Computed values

Q: What does r2SCAN give for Ca12CrO32V7 (#1)?
A: The bulk modulus B0 is 100 GPa.

Task: estimate the r2SCAN result for SmPt3S4 (Pm-3n).
Answer: volume 18.6 Å³/atom

Task: estimate the r2SCAN result for MgAg8Cd3In4 (Pm-3m).
Answer: bulk modulus B0 80 GPa

Task: estimate the r2SCAN result for a (010)-oriented surface of CdO3Zn2 (#36) (on: cation).
Answer: Ead of NH3 on a metal(loid) cation -1.27 eV

Q: What does r²SCAN+rVV10 give for MgRh2Te4 (C2/m) (no spin)?
A: The formation energy is -0.43 eV atom⁻¹.

Q: What does r2SCAN give for a (100)-oriented surface of antiperovskite InLu3N (#221)?
A: The surface energy per unit area is 1.27 J/m2.

Q: What does optB86b-vdW give for HfS6Zr (#6)?
A: The theoretical band gap is 1.03 eV.

Task: estimate the r²SCAN+rVV10 result for Cu3Te12Y7 (#1).
Answer: crystal density 5.75 g/cm^3, decomposition energy ΔEd (compound minus competing phases) 16 meV atom⁻¹ and E_coh 4.63 eV atom⁻¹